Computed values

According to r²SCAN+rVV10, Na2Pb2US6 in C2/m has a formation enthalpy of -1.14 eV/atom.

According to r2SCAN meta-GGA, Tl2Ca3O6 in Pbam, #55 has a formation enthalpy of -2.13 eV/atom.

According to r²SCAN+rVV10, Hg2As3Cl in C2/c, #15 has a formation enthalpy of -0.28 eV/atom.

At the r²SCAN+rVV10 level, C10H18CdN4O8 in C2/m shows a formation enthalpy of -0.56 eV/atom.

According to r2SCAN meta-GGA, Pa2CH2 in P-3m1, #164 has a formation enthalpy of -0.51 eV/atom.

At the r2SCAN meta-GGA level, HfRh8Sb2 in Immm, #71 shows a formation enthalpy of -0.43 eV/atom.

According to r2SCAN meta-GGA, Ca2La3Pd4 in P21/c, #14 has a formation enthalpy of -0.71 eV/atom.

According to r²SCAN+rVV10, Y2Ni2IBr in P3m1, #156 has a formation enthalpy of -1.08 eV/atom.